DFT results

When NbSe2F2 (C2/m, #12) is calculated with vdW-DF-cx, the calculated bandgap is 0.7 eV.

We ran r²SCAN+D4 on POCl7 (Cm, #8) and found that its ΔEf is -0.8 eV per atom.